Calculated properties

Q: What does DFT (PBEsol) give for CdHg4SSe4 (Imm2)?
A: The bulk modulus is 53 GPa.

Task: estimate the DFT (PBEsol) result for V4Cr5 (I4/mmm).
Answer: bulk modulus 242 GPa

Q: What does PET-MAD-S 1.6 (machine-learned potential) give for Hf2IrSi2 (Immm)?
A: The bulk modulus is 157 GPa.

Q: What does r2SCAN meta-GGA give for Pt3PdCo2Si6 (Pmm2)?
A: The bulk modulus is 194 GPa.

Q: What does PET-OMAD-S (machine-learned potential) give for Y3Au5 (P-62m)?
A: The bulk modulus is 102 GPa.

Q: What does PET-MAD-S 1.6 (machine-learned potential) give for Cu6V2S4TeSe3 (Cm)?
A: The bulk modulus is 43 GPa.

Task: estimate the DFT (PBEsol) result for V4InC2Sb (P-6m2).
Answer: bulk modulus 146 GPa

Q: What does r2SCAN meta-GGA give for Au3Al3SeS5 (Cm)?
A: The bulk modulus is 84 GPa.